| Compound | Symmetry | Case | Theory | Result |
|---|---|---|---|---|
| W4TaZrHf2Si4 | Amm2, no. 38 | - | PET-MAD-S 1.6 (machine-learned potential) | incompressibility 196 GPa |
| CsKCa2Bi2 | P4mm | - | r2SCAN meta-GGA | calculated E_g^dir 1.494 eV |
| Sn2In3PtSr3 | P-62m, no. 189 | ε_[0001] = +0.5%, uniaxial | GGA-PBEsol | average volume per atom 26.9 Å3/atom |
| CaAg2PbSSe3 | P1 | - | MACE-MPA-0 (machine-learned potential) | lowest optical-branch frequency at the BZ center (negative for an imaginary mode) 33.48 cm⁻¹ |